Q: What does PBEsol ΔSCF on r²SCAN+rVV10 geometries give for a surface W atom (bonded to 10 W, and to B of the adsorbate; level with the adsorbate-free surface's top heavy atom; one of 3 alike) beside reacted BCl3 (split into BCl (on W) and 2 × Cl (on W)) on pristine W(110) (coverage 0.88 × 10¹⁴ cm⁻²) (remark: its lab check passed, but had no case like this; other products may be lower)?
A: The BE(W 4f7/2) relative to the Fermi edge with single-line experimental calibration is 31.05 eV and the W 4f7/2 chemical shift referenced to the substrate's own W 4f7/2 line is -0.34 eV.